Formula; Case; Method; ²⁵Mg nuclear quadrupole coupling constant [MHz]; Integrated spin magnetization in the atom's Voronoi volume [electrons]
periclase (MgO); defect pair of a nitrogen dopant on an oxygen site and a vacant oxygen site (N_{O}–Vac_{O}), charge 0, spin 1/2, about C2v symmetry, nucleus: Mg with 5 O at 2.02 to 2.09 Å, with the most spin, mean of 2 alike; PBEsol on HSE06 geometries; 5.40; 0.133